Computed values

Task: estimate the r2SCAN+D3(BJ) result for YLu$_2$F$_3$Br$_6$ [C2/m] (+1% axial strain in the [001] direction).
Answer: volume 27.8 Å³/atom

Q: What does rVV10 give for Nb$_4$ZrS$_9$Te [P3m1]?
A: The volume is 21.3 Å³/atom.

Q: What does PET-OMat-S (machine-learned potential) give for Ag$_4$BC [P4/mmm]?
A: The volume is 14.9 Å³/atom.

Task: estimate the DFT-r2SCAN result for TaNi3Al2 [P4/mmm].
Answer: volume 12.5 Å³/atom